Simulation summary

We ran r²SCAN on a Zn atom (bonded to 4 O; 3.54 Å from the defect) at interstitial H (charge -1; as H on metal; nearest metals Zn at 1.6 Å, Ga at 1.7 Å, Zn at 3.0 Å, Zn at 3.2 Å and Ga at 3.3 Å) in amorphous InGaZnO4 (a-InGaZnO4) (remark: such values missed their lab check; a learned potential made the glass; usually not the lowest form at this charge) and found that its ⁶⁷Zn quadrupolar coupling constant C_Q is -17.9 MHz and its asymmetry ηQ of the quadrupole coupling tensor is 0.62.